DFT results

At the r2SCAN meta-GGA level, TiMo2 (space group Fmmm) shows a density of states within about 0.2 eV of the Fermi level of 0.951 states/eV per atom and a mean Fermi velocity of 4.922 10⁵ m/s.

At the HSEsol level, the (11-20) surface of ScInN2 (space group P3m1) (7.1 Å film) shows an ionization energy of 5.3 eV.

According to DFT (PBEsol), C incorporated on the N sublattice (C_N) in Al2GaBNP3 (space group Amm2, no. 38) (1 in 4) has a lattice constant a of 3.409 Å, a lattice constant b of 7.116 Å, a lattice constant c of 10.25 Å, a mean distance from the doped site to its 4 nearest neighbours of 1.963 Å and a change in volume per atom of 0.148 %.

According to r2SCAN+D3(BJ), a two-dimensional crystal of ordered SnS1.5Se0.5 (space group Cm, no. 8) (1 layer) (remark: doubtful) has an electron affinity of 5.1 eV.

According to DFT-LDA, Ga on a lattice site (Ga_Ge) in germanium (space group R-3m, no. 166) (under +1.6% of biaxial strain in the (111) plane, 3.12% Ga) has a calculated gap between filled and empty levels of 0.000 eV.

At the MACE-MPA-0 (machine-learned potential) level, a neutral Ir-on-Ru antisite in RuIr (space group P4/mmm) (32-atom cell, Ir-rich) shows a defect formation energy of -0.1 eV.

According to DFT (PBEsol), post-perovskite CaPtO3 has a calculated widest gap near the Fermi level of 1.092 eV and a calculated gap between filled and empty levels of 1.092 eV.

According to r2SCAN meta-GGA, a sheet of 3R-MoSSe (space group R3m) (1 layer) (remark: doubtful: it includes the strain energy of another functional's geometry) has an energy of formation of -0.9 eV/atom.